Calculated properties

formula & space group & functional & remark & magnetic moment [μ_B/atom] & measured \\
\hline
rhombohedral As6 O25 Si4 Sn1 & R-3 & r²SCAN & - & 0.00 & - \\
tetragonal B2 Nb3 & P4/mbm & GGA-PBE & - & 0.00 & - \\
tetragonal Co2 Si2 Tb1 & I4/mmm & r²SCAN & 4f moments left out & 0.00 & - \\
tetragonal dinickel boride & I4/mcm & GGA-PBE & - & 0.00 & - \\
hexagonal Ag1 As1 Ba1 & P6$_3$/mmc & GGA-PBE & - & 0.00 & - \\
orthorhombic Al1 Na1 O4 Si1 & Pnma & r²SCAN & - & 0.00 & - \\
LaHfTa5Mo3 & P4/nmm & r²SCAN & - & 0.00 & - \\
Rb3SbTe4 & P1 & r2SCAN+rVV10 & - & 0.00 & - \\
AlB2-type tantalum diboride & - & r²SCAN & - & 0.00 & - \\
tetragonal La4 Ni2 Sn1 Zn1 & I4/mcm & r²SCAN & the magnetic order is undecided & 0.03 & - \\
orthorhombic Nb3 Ni1 Si3 & Immm & GGA-PBEsol & - & 0.00 & - \\
tetragonal samarium oxide chloride & P4/nmm & r²SCAN & 4f moments left out & 0.00 & - \\
monoclinic B2 La1 Rh3 & C2/m & r²SCAN & - & 0.00 & - \\
tetragonal Np1 O1 S1 & P4/nmm & r²SCAN & - & 1.00 & - \\
tetragonal H4 Ra1 Rb2 & I-42d & r²SCAN & - & 0.00 & - \\
tetragonal Co2 Ge2 Tb1 & I4/mmm & DFT-LDA & 4f moments left out & 0.00 & - \\
orthorhombic lutetium monosilicide & Cmcm & GGA-PBE & - & 0.00 & - \\
spinel lithium orthomolybdate & - & r²SCAN & - & 0.00 & - \\
tetragonal B1 La1 Pt3 & P4mm & r2SCAN+rVV10 & - & 0.00 & - \\
pre-perovskite lead(II) titanate & I4/m & r2SCAN+rVV10 & - & 0.00 & - \\
GdIBr2 & C2/m & r2SCAN+rVV10 & - & 0.00 & - \\
LuOsSi & Pnma & r²SCAN & - & 0.00 & - \\
alpha-anhydrous cadmium sulfate & - & GGA-PBE & - & 0.00 & - \\
orthorhombic Ge3 Hf5 Si1 & Pnma & r²SCAN & - & 0.00 & - \\
rutile iron difluoride & - & r²SCAN & - & 0.00 & FeF2 (amorphous): saturation moment per atom = 1.3 μB (film, approximate; saturated at high field, below 21 K, magnetization) \\
1T-TiS2 & P-3m1 & rev-vdW-DF2 & - & 0.00 & - \\
tetragonal permanganate of potash & I-42m & r2SCAN+U & - & 0.00 & - \\
tetragonal F1 O1 Pb1 & P-4m2 & r²SCAN & - & 0.00 & - \\
orthorhombic lithium metagermanate & Cmc2$_1$ & PBE0 & - & 0.00 & - \\
ThOs & Pm-3m & GGA-PBE & - & 0.00 & - \\
Li2WO4 & Fd-3m & GGA-PBE & - & 0.00 & - \\
tetragonal Co1 Ga5 Nb1 & P4/mmm & BEEF-vdW & - & 0.00 & - \\